Simulation summary

Compound	Symmetry	Case	Method	Remark	ΔE_f [eV per atom]	experiment
eitelite Na2MgC2O6	-	-	r2SCAN	doubtful: it includes the strain energy of another functional's geometry	-2.0	-
Al6As3SbP2	Cm	-	PBE	doubtful: it includes the strain energy of another functional's geometry	-0.5	-
ordered Ta0.5Nb0.5Te4	P422	-	PBE+SOC	doubtful: it includes the strain energy of another functional's geometry	-0.3	-
ZrSnSiGeO8	Pmmm	-	SevenNet-0 (machine-learned potential)	-	-2.2	-
RbO	Immm	-	SevenNet-l3i5 (machine-learned potential)	-	-1.0	formation enthalpy = -118.1 kcal/mol for Rb2O2
Cs5Sr2Sb3	I4/mmm	-	SevenNet-l3i5 (machine-learned potential)	-	-0.6	-
W2MoS3Se3	Cm	sheet, 1 layer	PBE+D3(BJ)	-	-0.7	-
RbKW2O6	Fm-3m	-	r2SCAN	-	-2.3	-
o-silicon phosphide	-	nanosheet, 1-layer-thick film	PET-OMat-S (machine-learned potential)	doubtful: it includes the strain energy of another functional's geometry	-0.2	-
ordered AgBr0.25Cl0.75	Pm-3m	-	PBE	-	-0.4	-
ZrSnS2Se2	Pm	nanosheet, 1-layer-thick film	LDA	doubtful: it includes the strain energy of another functional's geometry	-0.9	-
Pt4Se7Te	Cm	-	PET-MAD-S 1.6 (machine-learned potential)	doubtful: it includes the strain energy of another functional's geometry	-0.4	-
HfSn2GeO8	Pmmm	-	PBEsol	-	-2.2	-
CaPd2As2	I4/mmm	-	revPBE	doubtful: it includes the strain energy of another functional's geometry	-0.7	-
MgScPtSi	P63mc	-	PBEsol	-	-0.8	-
ordered W0.5Mo0.5B2	P-6m2	-	RPBE	doubtful: it includes the strain energy of another functional's geometry	-0.4	-
3R-niobium disulfide	-	-	rev-vdW-DF2	-	-1.2	NbS2 (phase not stated): formation enthalpy = -356 kJ/mol (298.15 K)
ThTe3 (thorium tritelluride)	P21/m	-	LDA	doubtful: it includes the strain energy of another functional's geometry	-0.9	-
ordered Sc0.75In0.25N	Pmmm	-	r2SCAN	-	-1.6	-
Li2CuVS4	P-42m	-	LAK	-	-1.2	-
WAlN2	P3m1	-	PBEsol	-	-0.7	-
Bi2Se3 (bismuth selenide)	Pnma	-	MS2	doubtful: it includes the strain energy of another functional's geometry	-0.4	Bi2Se3 (R-3m): formation enthalpy = -140.2 kJ/mol (298 K)
In2SeS	P-3m1	-	PBE+D3(BJ)	-	-0.5	-
Zr2CoNiIn	Cmmm	-	PBE	-	-0.5	-